First-principles data

Q: What does r2SCAN+rVV10//rev-vdW-DF2 give for CH3NCH* dissociation to CH3NC* + H* at the (111) surface of molybdenum (remark: the same calculation in rev-vdW-DF2 missed its lab check)?
A: The ETS − EIS, with the adsorbed reactant as initial state is 0.34 eV.

Task: estimate the RPBE//rev-vdW-DF2 result for CH2CHC(C)O* dissociation to CHCHC(C)O* + H* at the (10-15) surface of ruthenium.
Answer: ETS − EIS, with the adsorbed reactant as initial state 1.09 eV